Computed values

Formula; Space group; Theory; Result
potassium uranium tungsten oxide (K2UWO6); I4/mmm; HSE06; "magnitude of the largest U magnetic moment within atomic spheres 0.88 Bohr magnetons; magnitude of the largest W magnetic moment within atomic spheres 0.37 Bohr magnetons"
Hf-Ni-Ir-In compound HfNiIrIn; F-43m; HSE06; magnitude of the largest Ni magnetic moment within atomic spheres 0.98 Bohr magnetons